Simulation summary

According to DFT (r2SCAN), the (10-11) surface of Ca2Au6Si3 (P-62m) has an E_vac − EF of 3.98 eV.